First-principles data

Ba7Rh(BO3)6 in R-3 was studied in r²SCAN, where its magnetic moment equals 0.03 Bohr magnetons per atom.
Within r²SCAN, Y₂FeAl₃ in R-3m, #166 is found to have a magnetic moment of 0.44 Bohr magnetons per atom.
BaNpMoO₆ in C2, #5 was studied in r²SCAN+U, where its magnetic moment equals 0.33 Bohr magnetons per atom.
La₆NiRh₂ in P2₁/c, #14 was studied in r²SCAN, where its magnetic moment equals 0.09 Bohr magnetons per atom.